{"formula": "SnS-type SnGeSeTe monolayer with Ge and Se on top and Sn and Te on the bottom", "case": "homogeneous polarization reversal with the lattice held fixed, at the saddle point", "xc": "r2SCAN+rVV10", "remark": "not checked against measurements", "r(Sn–Se) at the 5-coordinate Sn site [angstrom]": 2.64, "shortest Sn-Te bond distance (Sn coordination number 5) [angstrom]": 3.12, "max d(Sn-Te) for CN(Sn) = 5 [angstrom]": 3.21, "r(Ge–Te) at the 5-coordinate Ge site [angstrom]": 2.70, "shortest Ge-Se bond distance (Ge coordination number 5) [angstrom]": 2.81, "max d(Ge-Se) for CN(Ge) = 5 [angstrom]": 3.57}